DFT results

Q: What does rev-vdW-DF2 give for an ordered monolayer of the carboxylic acid C12H25NO2 (R-COOH → RCOO* + H*, R = 11-aminoundecyl, H* on a surface anion) on bare AlN(10-10) (3.24 molecules per nm², 1 per cell) (remark: not checked against measurements)?
A: The SAM formation energy per molecule vs the unfunctionalized surface and gas-phase precursor (negative if exothermic) is -5.43 eV and the energy change per unit area on reaction of the gas with the uncoated surface (negative if energy is released) is -17.6 eV/nm².

Q: What does optB88-vdW on rev-vdW-DF2 geometries give for an ordered monolayer of the amine C6H7N (R-NH2 → RNH2*, R = phenyl) on adsorbate-free rutile-type GeO₂(110) (molecular coverage 3.74 nm⁻², 2 per periodic cell) (remark: not checked against measurements; sensitive to the slab's thickness; not every molecule is bonded to the surface)?
A: The SAM formation energy per molecule vs the unfunctionalized surface and gas-phase precursor (negative if exothermic) is -1.82 eV.

Task: estimate the r2SCAN+rVV10 on rev-vdW-DF2 geometries result for an ordered monolayer of the carboxylic acid C7HF5O2 (R-COOH → RCOO* + H*, R = pentafluorophenyl, H* on a surface anion) on alpha-phase Al₂O₃ with a clean exposed (0001) plane (molecular coverage 3.41 nm⁻², 2 per periodic cell) (remark: not checked against measurements).
Answer: SAM formation energy per molecule vs the unfunctionalized surface and gas-phase precursor (negative if exothermic) -2.93 eV

Task: estimate the rev-vdW-DF2 result for an ordered monolayer of the sulfonic acid C18H38O3S (R-SO3H → RSO3* + H*, R = octadecyl, H* on a surface anion) on bare wurtzite ZnO(10-10) (3.98 molecules per nm², 2 per cell) (remark: not checked against measurements).
Answer: SAM formation energy per molecule vs the unfunctionalized surface and gas-phase precursor (negative if exothermic) -3.99 eV and energy change per unit area on reaction of the gas with the uncoated surface (negative if energy is released) -15.9 eV/nm²

Task: estimate the BEEF-vdW on rev-vdW-DF2 geometries result for an ordered monolayer of the carboxylic acid C12H22O2 (R-COOH → RCOO* + ½ H2, R = undec-10-enyl) on adsorbate-free Pt(111) surface (molecular coverage 5 nm⁻², 1 per periodic cell) (remark: not checked against measurements).
Answer: SAM formation energy per molecule vs the unfunctionalized surface and gas-phase precursor (negative if exothermic) -0.52 eV and bare-substrate work function 5.92 eV

Q: What does rev-vdW-DF2 give for an ordered monolayer of the sulfonic acid C4H10O3S (R-SO3H → RSO3* + H*, R = butyl, H* on a surface anion) on pristine GaN(101̄0) (molecular coverage 4.06 nm⁻², 2 per periodic cell) (remark: not checked against measurements)?
A: The SAM formation energy per molecule vs the unfunctionalized surface and gas-phase precursor (negative if exothermic) is -3.70 eV and the energy change per unit area on reaction of the gas with the uncoated surface (negative if energy is released) is -15.0 eV/nm².

Q: What does r2SCAN+rVV10 on rev-vdW-DF2 geometries give for an ordered monolayer of the carboxylic acid C9H18O2 (R-COOH → RCOO* + H*, R = octyl, H* on a surface anion) on bare rutile TiO2(110) (2.61 molecules per nm², 1 per cell) (remark: not checked against measurements; sensitive to the slab's thickness)?
A: The SAM formation energy per molecule vs the unfunctionalized surface and gas-phase precursor (negative if exothermic) is -2.44 eV.

Q: What does BEEF-vdW on rev-vdW-DF2 geometries give for an ordered monolayer of the phosphonic acid C12H27O3P (R-PO(OH)2 → RPO3H* + ½ H2, R = dodecyl) on adsorbate-free Pd(111) surface (molecular coverage 3.81 nm⁻², 1 per periodic cell) (remark: not checked against measurements; r2SCAN+rVV10's magnetism here may be an artefact)?
A: The SAM formation energy per molecule vs the unfunctionalized surface and gas-phase precursor (negative if exothermic) is -1.20 eV and the bare-substrate work function is 5.47 eV.